Simulation summary

A15 V3Au (space group Pm-3n) was studied in HSE06, where its electronic density of states near the Fermi level (within about 0.4 eV) equals 0.809 states/eV per atom.

rhombohedral Sr3Zn3BiAs2H3 (space group No. 146) (at a pressure of 10 GPa) was studied in PET-OMat-S (machine-learned potential), where its V/N equals 17.2 Å^3/atom.

orthorhombic Sc-Pt-Al compound Sc3Pt2Al (space group No. 71) ((001) biaxial strain, ε = -3%) was studied in PBEsol, where its electronic density of states near the Fermi level (within about 0.2 eV) equals 0.634 states/eV per atom, its strain energy Es equals 19.19 meV/atom and its mean in-plane stress σ∥ (positive = tensile) equals -5.863 GPa.

LaInO3 (space group P63/mmc) (at 16 GPa) was studied in r2SCAN, where its calculated band gap equals 3.05 eV.

Within WC, hexagonal Nb-Pt compound NbPt2 (space group No. 191) (at a pressure of 12 GPa) is found to have a calculated band gap of 0.00 eV.

orthorhombic Al3As2Sb (space group No. 44) was studied in r2SCAN, where its lowest ω_opt(Γ) (< 0 if imaginary) equals 81.67 1/cm, its mean phonon thermal conductivity κph at a temperature of 300 K equals 48.55 W/m·K and its mean phonon thermal conductivity κph at 300 K, excluding phonon-isotope scattering equals 49.64 W/m·K.

Within r2SCAN, monoclinic Nb-Zn compound NbZn (space group No. 11) (cell parameters taken from MoZn) is found to have an e-ph coupling constant of 0.453 and an average distance an electron travels between collisions at 300 K of 5.379 nm.

rhombohedral In3Sn2GeSb3 (space group No. 146) was studied in r2SCAN, where its heat of formation equals 0.02 eV atom⁻¹.